amorphous InGaZnO4 (cooled at 3 K/ps), 11 O atoms (those within 4 Å of the defect) at interstitial H (charge -1; as H on metal; nearest metals Ga at 1.6 Å, Zn at 2.0 Å, Ga at 2.7 Å, Ga at 2.8 Å and Zn at 3.0 Å) by r2SCAN (remark: not checked against measurements; a learned potential made the glass; usually not the lowest form at this charge; without the cell's charged background, about 0.2 eV higher per unit of positive charge) → mean initial-state ΔEB(O 1s) relative to the same atoms with no defect -0.15 eV
one molybdenum atom on an unsupported 1H-WS2 monolayer with two neighbouring sulfur vacancies on the upper side, adsorption from the upper side, relaxed by r2SCAN+rVV10 (remark: this method missed its lab check) → atom height above the monolayer mid-plane 1.92 angstrom
HF adsorbed on clean Si(100)-p(2×2) with tilted dimers, 5.1 molecules nm⁻², removal of one surface atom as SiF4(g), 1.18 nm² supercell by r2SCAN+rVV10 (remark: not checked against measurements; a rebuilt layer, which a real surface needn't reach; an upper bound) → energy required for removal at the least strongly held site found, any ligands being taken from the surface 2.50 eV
two-atom system of uncharged Mn and Cs in free space, head-on approach along the lowest potential curve found, at the stated c.m. energy by scalar-relativistic LDA (remark: not checked against measurements) → turning-point distance for a collision energy of 1000 eV 0.619 angstrom, turning-point distance for a collision energy of 3000 eV 0.4441 angstrom
reaction MoO(PhEt)* → MoO* + PhEt* on Mo(111), PhEt: ethylbenzene by r2SCAN+rVV10//rev-vdW-DF2 (remark: this method puts whole depositions too far uphill) → reaction energy relative to isolated adsorbed species, without coadsorbate interactions 0.27 eV
bare TiN(100), N atom (bonded to 2 C and Zr, and to Ti of the surface; N-C 1.46 to 1.47 Å, N-Zr 2.33 Å, N-surface Ti 2.26 Å; one of 2 alike) of intact adsorbed ZrCp(NMe2)3, coverage 0.86 per nm² by RPBE ΔSCF on r2SCAN+rVV10 geometries (remark: not checked against measurements; the hole is probably overscreened in this small cell) → N 1s core-level shift with respect to N bound to 2 C and Zr in gaseous ZrCp(NMe2)3 after adding the adsorbate-free surface's work function -1.24 eV
hydrolysis of the Si–N bond in the SiCN cluster model Si(NH2)3-N(CH3)2 by H2O in aqueous solution, associative route in pure H₂O, 3 explicit waters in addition to the reactants by LC-ωPBE-D3(BJ)/SMD//B3LYP-D4 (remark: this method missed its lab check) → G_rel of the reactant complex (RC) at 25 °C, with the infinitely separated reactants set to zero 2.0 kJ/mol, G(TS1) − G(separated reactants) for Si–O formation at 25 °C 50.9 kJ/mol, Gibbs free energy change for forming the intermediate adduct from the separated reactants at 25 °C -12.3 kJ/mol, Gibbs energy at 25 °C of the second transition state, where the silicon–nitrogen bond breaks, referenced to infinitely separated reactants -7.6 kJ/mol, G_rel of the product complex (25 °C, reference: infinitely separated reactants) -47.6 kJ/mol
amorphous Si3N4 with 4.3 NH2 and 4.3 NH per nm², etch step (*N)3Si(NH2) + HF(g) + HF(g) → (*N)2SiF(NH2) + *NH + HF(g) (HF breaking the Si-N back bond, with a second HF as the proton's relay), starting geometry around one Si atom: Si-N bonds of 1.73, 1.73, 1.79 and 1.79 Å, in a cell of 1.16 nm² by r2SCAN+rVV10 (remark: its edge-sharing tetrahedra may be unusually reactive; one patch of a glass that a learned potential made; one site of one small amorphous model; the surface is metastable, as it has a lower form) → bond distance of the new Si–F bond in the final state 1.61 angstrom, bond distance of the new N–H bond in the final state 1.01 angstrom